Simulation summary

1. HfNp2UN4 in P2/m: r2SCAN uranium 6d density of states at the Fermi energy per eV per uranium atom 0.21, uranium 5f density of states at the Fermi energy per eV per uranium atom 0.97, neptunium 6d density of states at the Fermi energy per eV per neptunium atom 0.25, neptunium 5f density of states at the Fermi energy per eV per neptunium atom 0.84, hafnium 5d density of states at the Fermi energy per eV per hafnium atom 0.21, nitrogen 2p density of states at the Fermi energy per eV per nitrogen atom 0.034